Simulation summary

crystal; functional; remark; decimal logarithm of the effective Sieverts solubility in mol·m⁻³·Pa^(−1/2)
H in the Ir matrix with 100 ppm Pd solute at a temperature of 490 °C; PBE with harmonic solubility and trapping; -; -6.36
H in the Cu matrix with 100 ppm Mo solute at a temperature of 240 °C; PBE with harmonic solubility and trapping; -; -4.86
H in Al with 1000 ppm Y at 150 °C; PBE with harmonic solubility and trapping; -; -8.20
H in the W matrix with 10 ppm Ti solute at a temperature of 295 °C; PBE with harmonic solubility and trapping; -; -9.14
hydrogen in palladium with a vacancy concentration of 100 ppm at 25 °C; PBE with harmonic solubility and trapping; -; 2.84
hydrogen in tungsten with a vacancy concentration of 10 ppm at 480 °C; PBE with harmonic solubility and trapping; -; -2.88
H in Rh with 25 ppm Ir at 150 °C and −1 GPa; PBE with harmonic solubility and trapping; positive pressure is hydrostatic tension; -3.16
H in Rh containing 10000 ppm Ti at 150 °C and +1.5 GPa; PBE with harmonic solubility and trapping; positive pressure is hydrostatic tension; -2.64